DFT results

At the BEEF-vdW level, TiFe3Bi3CaO12 (space group R3, rhombohedral) (keeping the SrBi3Fe3TiO12 lattice) shows a maximum spin magnetic moment on a single atom of 3.986 Bohr magnetons.